Calculated properties

Within HSE06, the (010) surface of TiAu9 (C2/m) (4.0 Å film) (remark: doubtful: it includes the strain energy of another functional's geometry) is found to have an E_surf of 1.01 J m-2.

A neutral vacant copper site (VCu) (next to 4 Ag and 7 Cu) in Ag2Cu7 (C2/m, no. 12) (27-site supercell, μ_Ag at the Ag-rich limit) was studied in PBEsol, where its ΔEf equals 0.96 eV.

P substituting for As (next to 6 Hf) in Hf3ZrBi2As2 (P3m1) (1 in 8) was studied in r2SCAN+SOC (remark: doubtful: it includes the strain energy of another functional's geometry), where its substitutional energy equals -0.80 eV.

The (11-20) face of CsMgTlCl6 (P312, no. 149) (slab thickness = 13.3 Å) was studied in HLE16, where its electron affinity (EA) equals 6.76 eV.

An aluminum atom occupying a titanium lattice site (AlTi) in titanium orthosilicate (F-43m, no. 216) (1-in-4 replacement) was studied in r2SCAN, where its total spin magnetic moment of the cell equals 1 μB and its maximum local spin moment equals 0.120 μB.

A zinc atom occupying a silver lattice site (ZnAg) in Ru6CoAg (P4/mmm, no. 123) (1-in-4 replacement) was studied in r2SCAN+SOC, where its N(E) within ~0.4 eV of EF equals 1.234 states/eV per atom.

Within r2SCAN+rVV10, VNiGa (I4mm, no. 107) is found to have a N(E) within ~0.2 eV of EF of 0.651 states/eV per atom and a mean carrier speed at the Fermi energy of 2.902 10⁵ m/s.

Within HSE06+D3(BJ), N substituting for S (site 6 of 10) in ZrTi2Sn2S10 (P3m1) (1 in 30) (remark: doubtful: it includes the strain energy of another functional's geometry) is found to have a substitutional energy of 3.12 eV.